First-principles data

At the r²SCAN+rVV10 level, an M-phase (P21/c) ZrO₂ (1̄11) film with 3 layers of metal ions and vacuum on both sides (44 Å² surface cell, 4 × (one O swapped for 2 F) on each of the top and bottom faces) (remark: not checked against measurements) shows an average bond length in cation layer 1 from the surface (averaged over both surfaces) of 2.111 Å and an average bond length in cation layer 2 from the surface (averaged over both surfaces) of 2.136 Å.
At the r²SCAN-D4//ωB97X-D3(BJ) level, gaseous RuS (name: ruthenium monosulfide) (remark: not checked against measurements) shows an ionisation energy (vertical) of 8.39 eV, a vertical EA of 1.58 eV, an adiabatic electron affinity of 1.60 eV and a VDE (anion) of 1.60 eV.
According to rev-vdW-DF2, the reaction iPr-amd* + H2O2* → HiPr-amd* + OOH* on Cu(111) (HiPr-amd: N,N'-diisopropylacetamidine, iPr-amd: N,N'-diisopropylacetamidinate) has a TS O···H distance (bond cleavage) of 1.24 Å, a d(N–H) at the transition state for the incipient bond of 1.29 Å, a magnitude of the TS imaginary frequency with the slab atoms held fixed of 795 1/cm, a net QTAIM charge on the adsorbate in the transition state of -0.53 e and a zero-point energy contribution to the forward activation barrier of -0.09 eV.
According to GGA-PBEsol, Si-doped tetragonal ZrO₂ (P42/nmc) with 3.12% of the cation sites substituted (fully relaxed Zr₃₁SiO₆₄ supercell, one special quasi-random structure) (remark: not checked against measurements) has a ⟨ε∞⟩ of 5.53.
At the ωB97X-D3(BJ) level, the transition state of the gas-phase ligand exchange MoH2Cp2 + AlI3 → MoHCp2I + AlHI2 (reaction path with spin multiplicity 1) shows a bond-breaking Mo···H distance of 2.44 Å, a Mo-H Mayer bond order (breaking bond) of 0.17, a bond-breaking Al···I distance of 2.54 Å, an Al-I Mayer bond order (breaking bond) of 0.87, a length of the forming Mo–I bond of 3.37 Å and a Mayer bond order of the incipient Mo···I bond of 0.34.
According to LAK on r²SCAN geometries, an H atom (neighbours Ga at 1.65 Å (which has 3 O), Zn at 1.83 Å (3 O); nearest O at 2.71 and 2.78 Å) at an O vacancy holding two H (charge 0; as two H on metals; the missing O was bonded to 1 In, 1 Ga and 2 Zn; nearest metals Ga at 1.9 Å, Zn at 2.1 Å, Zn at 3.1 Å, In at 3.3 Å and In at 3.4 Å) in amorphous InGaZnO4 (cooled at 270 K/ps) (remark: such values missed their lab check, which had only other elements; a learned potential made the glass; includes a lasting rearrangement of the glass) has a nuclear quadrupole coupling constant C_Q of ²H of 0.081 MHz and a quadrupole asymmetry parameter η of 0.09.
According to HSE06 hybrid DFT, Ru_Ge in Ge (germanium) (global-minimum configuration found for each charge state) has a V_rel (q = 0) of -4.7 Å^3, a slope of the defect formation energy versus biaxial strain in the (001) plane (tensile positive) for charge state 0 of 28 meV/% and a strain derivative of the defect formation energy under uniaxial tension along [110], charge state 0 of 14 meV/%.
At the rev-vdW-DF2 level, cyclo[C(CH₂CH₃)CH₂CH₂CH₂CH]* to cyclo[C(CH₂CH₃)CH₂CH₂CHCH]* + H* over Ru/Si-terminated CsCl-type RuSi(110) (remark: this method missed its lab check) shows a forward activation barrier from the adsorbed reactant of 0.86 eV and a transition-state energy relative to the gas-phase reactant of -0.07 eV.